PdPt2NiGe2 (P3m1) (+3% uniaxial strain along [1-100]) was studied in DFT (PBEsol), where its computed electronic band gap equals 0.00 eV. Cr2V3 (No. 139) was studied in optB88-vdW (remark: doubtful: it includes the strain energy of another functional's geometry), where its ΔE_f equals -0.07 eV atom⁻¹.